First-principles data

| Compound | Case | Functional | Remark | d_min(S_ads-Zr_surf) [Å] | min. d(H···O), H-bond with the adsorbed molecule's S-H as the donor [Å] | Largest-magnitude change in S-H bond length on adsorption (signed) [Å] |
|---|---|---|---|---|---|---|
| H₂S on clean monoclinic ZrO₂(001) | adsorbed as the whole molecule, 0.93 per square nanometre | r²SCAN+rVV10 | the surface is metastable, as it has a lower form; at best metastable, as a reacted form is lower in r2SCAN+rVV10 | 2.80 | 1.92 | 0.030 |